Q: What does r²SCAN give for an H atom (neighbours Zn at 1.67 Å (which has 3 O), Ga at 2.07 Å (5 O), In at 2.26 Å (4 O); nearest O at 2.46 and 2.69 Å) at an O vacancy holding one H (charge -1; as H on metal; the missing O was bonded to 2 In, 1 Ga and 1 Zn; nearest metals Zn at 1.6 Å, Ga at 2.2 Å, In at 2.4 Å, Ga at 3.1 Å and In at 3.3 Å) in InGaZnO$_{4}$ in the amorphous state (remark: such values missed their lab check, which had only other elements; a learned potential made the glass; metals trap two of the electrons, and in HSE06 such forms are almost never as stable as charge +1)?
A: The quadrupole coupling C_Q of ²H is 0.051 MHz and the field-gradient asymmetry η is 0.45.